Simulation summary

With DFT-r2SCAN, we obtain for La3Cu3Al [Cmcm] a DOS at the Fermi level of 0.83 per eV per atom.